{"compound": "BaPd5Au7", "space_group": "C2", "system": "neutral missing Au atom (next to 8 Au, 1 Ba and 5 Pd), 26-atom cell, from the pure elements", "method": "r2SCAN", "energy of formation [eV]": 0.8}
{"compound": "ordered In0.875Al0.125As0.625Sb0.375", "space_group": "Pm", "system": "neutral In-on-As antisite defect (site 3 of 5), 32-atom cell, from the pure elements", "method": "PBEsol+D3(BJ)", "remark": "doubtful: it includes the strain energy of another functional's geometry", "energy of formation [eV]": 1.8}
{"compound": "ordered Mg0.25Cd0.75S0.375Se0.625", "space_group": "Cm", "system": "neutral missing Cd atom (site 3 of 6), 32-atom cell, from the pure elements", "method": "PBEsol", "energy of formation [eV]": 3.6}
{"compound": "BaGa3Al4", "space_group": "P4/mmm", "system": "neutral missing Ga atom (8-fold site), 32-atom cell, from the pure elements", "method": "PBEsol", "remark": "doubtful", "energy of formation [eV]": 0.6}
{"compound": "TaSn2SSe5", "space_group": "Cm", "system": "neutral missing Se atom (site 3 of 5), 27-atom cell, from the pure elements", "method": "SevenNet-0 (machine-learned potential)", "remark": "doubtful: it includes the strain energy of another functional's geometry", "energy of formation [eV]": 0.9}
{"compound": "MgCu6Al", "space_group": "P-6m2", "system": "neutral Mg-on-Cu antisite (site 1 of 2), 24-atom cell, from the pure elements", "method": "MACE-MPA-0 (machine-learned potential)", "energy of formation [eV]": 0.4}
{"compound": "CrI3", "space_group": "P-31m", "system": "neutral missing I atom, 24-atom cell, Cr-rich", "method": "r²SCAN+rVV10", "energy of formation [eV]": 0.9}
{"compound": "Nb3Ru", "space_group": "Pm-3n", "system": "neutral missing Nb atom, 32-atom cell, Ru-rich", "method": "PBEsol", "energy of formation [eV]": 3.1}
{"compound": "Hf2TaAu", "space_group": "P4/mmm", "system": "neutral Au-on-Ta antisite defect, 32-atom cell, from the pure elements", "method": "PBEsol", "remark": "doubtful: it relaxed to a cell whose proportions differ from the given one's by over 8%", "energy of formation [eV]": -0.7}
{"compound": "ordered In0.375Ga0.625P0.75As0.25", "space_group": "R3m", "system": "neutral missing In atom (site 2 of 3), 48-atom cell, from the pure elements", "method": "PBEsol", "remark": "doubtful", "energy of formation [eV]": 3.4}
{"compound": "Al4B3P3As4", "space_group": "R3m", "system": "neutral missing As atom (site 3 of 4), 56-atom cell, from the pure elements", "method": "r²SCAN+D4", "remark": "doubtful: it includes the strain energy of another functional's geometry", "energy of formation [eV]": 2.8}
{"compound": "Ba3Au4", "space_group": "R-3", "system": "neutral missing Au atom (site 3 of 3), 28-atom cell, Au-rich", "method": "rev-vdW-DF2", "remark": "doubtful: it includes the strain energy of another functional's geometry", "energy of formation [eV]": 1.0}
{"compound": "NiAgAl2", "space_group": "P4/mmm", "system": "neutral Ni-on-Al antisite defect, 32-atom cell, from the pure elements", "method": "HSE06", "remark": "doubtful: it includes the strain energy of another functional's geometry", "energy of formation [eV]": 0.4}
{"compound": "Hf2SnS6", "system": "neutral missing S atom in a sheet, 36-atom cell, from the pure elements", "method": "HSE06", "energy of formation [eV]": 1.7}
{"compound": "Li3SbNi2O6", "space_group": "C2/m", "system": "neutral missing Ni atom, 36-atom cell, from the pure elements", "method": "r²SCAN+rVV10", "remark": "doubtful: it includes the strain energy of another functional's geometry", "energy of formation [eV]": 3.0}
{"compound": "Pt9Pd2Au", "space_group": "P4/mmm", "system": "neutral missing Pt atom (site 2 of 4), 24-atom cell, from the pure elements", "method": "PET-OMAD-S (machine-learned potential)", "energy of formation [eV]": 1.1}
{"compound": "LiTaCoAl", "space_group": "F-43m", "system": "neutral missing Ta atom, 32-atom cell, from the pure elements", "method": "r2SCAN", "energy of formation [eV]": 2.6}
{"compound": "SnGe5", "space_group": "P63mc", "system": "neutral Li interstitial defect, 48-atom cell, Ge-rich", "method": "MACE-MPA-0 (machine-learned potential)", "energy of formation [eV]": -0.2}
{"compound": "Hf4Ru7Si6", "space_group": "Im-3m", "system": "neutral missing Ru atom (6-fold site), 34-atom cell, from the pure elements", "method": "optB86b-vdW", "remark": "doubtful: it includes the strain energy of another functional's geometry", "energy of formation [eV]": 4.3}
{"compound": "HfTa2Nb5N8", "space_group": "P1", "system": "neutral missing N atom (site 1 of 8), 32-atom cell, from the pure elements", "method": "PET-OMat-S (machine-learned potential)", "energy of formation [eV]": 2.3}
{"compound": "ScIn2AlN4", "space_group": "P2/m", "system": "neutral Sc-on-In antisite (site 1 of 2), 32-atom cell, from the pure elements", "method": "LDA", "remark": "doubtful: it includes the strain energy of another functional's geometry", "energy of formation [eV]": -4.7}
{"compound": "Ti4ZnGe7", "space_group": "I-4m2", "system": "neutral missing Zn atom, 48-atom cell, from the pure elements", "method": "LDA", "remark": "doubtful: it includes the strain energy of another functional's geometry", "energy of formation [eV]": 1.6}
{"compound": "Ag9In2Ga", "space_group": "P4/mmm", "system": "neutral interstitial In, 24-atom cell, from the pure elements", "method": "HSE06", "remark": "doubtful: it includes the strain energy of another functional's geometry", "energy of formation [eV]": 3.6}
{"compound": "RuPdSi4", "space_group": "R-3m", "system": "neutral Ru-on-Pd antisite defect, 24-atom cell, from the pure elements", "method": "PBEsol", "energy of formation [eV]": 0.2}